We ran HSE06 + spin-orbit coupling on Al for Si in the film (site 5, with 6 Ti and 3 Si as neighbours) at a contact of amorphous Ti0.50Si0.50 on Si, sample 2 and found that its energy change on segregation from the bulk is -0.69 eV and its change in electron barrier height (ΔΦB,n) is -0.004 eV.
When the S-doped Co Σ5(310) GB (interstitial site 1) is calculated with r2SCAN, the excess volume is 0.577 angstrom and the specific resistance is 1.247 fΩ m².
We ran RPA (GPAW, free layers: 2, k points: 12, layers: 4) on O/Pt/Pd/Pt(111) at +4% strain and found that its adsorption energy of oxygen on increasing the coverage from 1/2 to 1 ML is -0.09 eV.
When the Ru (10-12) GB with V_Ru (loose site) + V_Ru (tight site) is calculated with r2SCAN, the excess volume is 0.0941 angstrom and the specific resistance is 0.536 fΩ m².
When the Si diffusion step along Si(0)-Si(II)-O at the Si(001)-SiO2 boundary (structure A, entry 47, 2.36 Å Si-Si bond, 147° Si-O-Si angle) is calculated with HSE06, the ΔEf referenced to the same atom in the Si crystal is 4.61 eV, the total-energy change for the migration step is -1.39 eV and the migration barrier height ΔEm is 0.0900 eV.
We ran r2SCAN (our DFT code, on VASP's structure) on Ga for Si in plane 2 (site 3, with 2 Ge and 2 Si as neighbours) at a contact of amorphous Ti0.50(Si,Ge)0.50 on Si0.5Ge0.5, wide sample 6 and found that its energy change on segregation from the bulk is -0.26 eV and its change in electron barrier height (ΔΦB,n) is 0.182 eV.
We ran kinetic Monte Carlo on BEEF-vdW (VASP) on oxygen adsorbed on Co(0001) after dosing 1000 L O2 at 600 K and found that its θO is 0.51 ML.
We ran BEEF-vdW (Quantum ESPRESSO, free layers: 2, k points: 12, layers: 4) on oxygen on a monolayer of Co on Ir(111) at -4.8% strain and found that its adsorption energy of oxygen on increasing the coverage from 1/2 to 1 ML is -1.71 eV.
When Be hopping along O-Ge(for Si⁴⁺)-O in amorphous SiO2, model E (around 125: Si-O-Si 153° and 152°) is calculated with HSE06, the ΔEf referenced to the same atom in the Si crystal is -3.20 eV.
We ran LDA (CP2K, on a learned potential's structure) on a Σ5(310) boundary in Mo with S segregated interstitially at both position 1 and position 2 and found that its specific resistance is 1.845 fΩ m².
We ran a tunnelling model on HSE06 + spin-orbit coupling on germanium contacted by amorphous Ni0.50Ge0.50 (sample 3) with P in place of Ge at site 1 of plane 2 (4 neighboring Ge atoms) and found that its log10 of the specific contact resistance in Ω cm² is -9.36.
When the O-doped Rh Σ5(310) GB (interstitial site 1) is calculated with r2SCAN (CP2K, on a learned potential's structure, mesh ang: 28, transmission mesh ang: 130), the specific resistance is 0.46 fΩ m².
We ran HSE06 (CP2K, on relaxed structures) on the silicon atom jump along Si(0)-Si(II)-NH (NH substituted for O) at the interface between Si(001) and SiO2 (model A, entry 21, with Si-Si distance 2.36 Å and Si-O-Si angle 139°) and found that its total-energy change for the migration step is -0.520 eV.
When a Σ3 (111) twin boundary in iridium with phosphorus replacing the host atom at one spacious site per 2 boundary unit cells is calculated with r2SCAN (our DFT code, on a learned potential's structure), the specific resistance is 0.648 fΩ m².
We ran HSE06 + spin-orbit coupling on a-Ti0.33Si0.67/Si contact sample #3 with Si-site B in the film (site #2, neighbors 3 × Ti, 2 × Si) and found that its energy change on segregation from the bulk is -1.10 eV and its change in electron barrier height (ΔΦB,n) is 0.04 eV.
We ran the mean of r2SCAN and BEEF-vdW on oxygen on a monolayer of Pt on Ru(0001), after 3 L of O2 at 250 K and found that its incremental adsorption energy per atom for the last O atoms is -0.37 eV and its mean ΔE_ads per adsorbed O atom is -0.31 eV.
We ran HSE06 (VASP, on relaxed structures, cutoff ev: 600, fock grid: Normal, force limit: 0.015, spin orbit: False) on Ge hopping along O-Si⁴⁺-O at a Si(001)/SiO2 interface, model A (around 19: Si-O-Si 144° and 155°) and found that its total-energy change for the migration step is 1.24 eV.
When a (11-21) grain boundary in Ru with S in hole 1 and O in hole 3 is calculated with r2SCAN, the excess volume is 1.15 angstrom and the specific resistance is 1.036 fΩ m².
When the Cu Σ9(221) grain boundary with O at interstitial site 1 (2× supercell) is calculated with LDA (CP2K, on a learned potential's structure), the specific resistance is 0.556 fΩ m².
When a Σ5(310) Cu grain boundary with S at interstitial site 1 and O at the loose substitutional site is calculated with r2SCAN (our DFT code, on a learned potential's structure, mesh ang: 32), the grain boundary segregation energy per defect is -1.02 eV and the GB energy is -0.65 J m-2.
We ran RPA (GPAW, free layers: 2, k points: 12, layers: 4) on oxygen on Rh(111) at +1% strain and found that its O adsorption energy at 1/4 ML coverage is -1.84 eV and its differential adsorption energy of oxygen on going from 1/4 to 1/2 monolayer is -1.52 eV.
We ran LDA (SIESTA, unrelaxed, basis: single-ζ polarised, mesh ang: 24, reach ang: 9, transmission mesh ang: 90) on a (10-14) grain boundary in Ru with C in hole 1 and found that its specific resistance is 0.674 fΩ m².
We ran r2SCAN on germanium contacted by amorphous Ti0.50Ge0.50 (sample 1) with Sb in place of Ge at site 1 of plane 5 (4 neighboring Ge atoms) and found that its extra volume due to the impurity atom is 9.30 Å3, its residual energy E_res after removing the dopant is 0.00019 eV and its absolute residual volume change after dopant removal is 0.30 Å3.
When oxygen on a monolayer of Ru on Rh on Ru(0001) at +2% strain is calculated with r2SCAN (VASP, free layers: 2, k points: 12, layers: 4), the O adsorption energy at 1/4 ML coverage is -3.15 eV and the vertical vibrational frequency of oxygen at a coverage of 1/4 monolayer is 460 1/cm.